- an O vacancy near the interface of SiO2 on Si(110), 2.4 Å into the amorphous SiO2 from interface 1, at a site bonded to 2 Si: TASK (remark: one site in one model; one charge is only metastable; not converged with the cell's size; the same calculation in HSE06 missed its lab check) (+2/+1) charge transition level above the Si VBM -0.29 eV, (+2/0) charge transition level above the Si VBM -1.66 eV
- O vacancy near the interface of HfO2/SiO2 on Si(001) (model 2), 1.0 Å into amorphous SiO2 from interface 3 (second SiO2/HfO2 interface), site bonded to 2 Si: TASK (remark: one site in one model; one charge is only metastable; the same calculation in HSE06 missed its lab check) (+1/0) charge transition level above the Si VBM -1.13 eV
- near-interfacial N_Si defect with H incorporated in Si4O5N2-on-Si(001), at a depth of 2.1 Å in the Si from interface 1: DFT-HSE06 (remark: one site in one model; one charge is only metastable; the defect moves or rebonds away from this site; its rebonding leaves an atom further out short of a bond; its depth differs with its charge; this method missed its lab check) (-1/-2) charge transition level above the Si VBM 1.52 eV